compound	symmetry	system	method	remark	result
ScIn₂AsS₃	Cm	-	r2SCAN	-	highest zone-centre vibration of the computed cell 403.3 cm⁻¹
ordered Cs₀.₅Rb₀.₅Br	R3̄m	at 3 GPa	SG4	-	theoretical band gap 4.75 eV
Al₅B₂P₂N₅	R3m	-	r2SCAN	-	density of states within about 0.4 eV of the Fermi level 0.095 states/eV per atom
Mg₃HgTe₂Se₂	Cmm2	-	MS0	-	volume 30.4 Å³/atom
CdBaS₂	R3̄m	-	PET-OMat-S (machine-learned potential)	-	formation energy -1.20 eV/atom
Al₂InPAs₂	Immm	-	r2SCAN	-	lowest optical phonon at the zone centre (negative if imaginary) 86.62 cm⁻¹
ordered Sn₀.₂₅Ge₀.₇₅	R3m	(0001) biaxial strain, ε = +1%	r2SCAN	-	strain normal to the (0001) plane -0.397 %
Ga₂Mg₂S₅	P3̄m1	-	HSE06+D3	without LO-TO splitting	highest zone-center phonon frequency 478 cm-1
WMoS3Se	P3m1	+3.6% uniaxial strain along [0001]	GFN1-xTB (tight binding)	doubtful: it relaxed to a cell whose proportions differ from the given one's by over 8%	volume 18.3 Å³/atom
scheelite-type BaWO4	I41/a	-2% biaxial strain in the (001) plane	optB88-vdW	-	energy relative to the unstrained cell 5.169 meV/atom; mean in-plane stress, positive in tension -2.513 GPa
RuNb₃	Fm3̄m	at 5 GPa	AM05	-	volume 16.0 Å³/atom
Cu₈NbTaTi₂	C2/m	(010) biaxial strain, ε = -2%	HSE06	-	density of states within about 0.4 eV of the Fermi level 0.348 states/eV per atom; energy relative to the unstrained cell 11.89 meV/atom; mean in-plane stress, positive in tension -7.322 GPa
Al₆GaCuLa₂	P4mm	-	HSE06	-	formation energy -0.52 eV/atom
HfAuSn	F-43m	-	r2SCAN	-	density 12.15 g/cm³; mean distance to the nearest neighbour 2.799 Å; lattice constant a 6.465 Å; mean distance from the Au site to its 8 nearest neighbours 2.799 Å
SnIn₂S₅	P1	-	PET-OMAD-S (machine-learned potential)	-	volume 28.9 Å³/atom
RhMo₂Nb₃	P4/mmm	-	r2SCAN	-	formation energy -0.23 eV/atom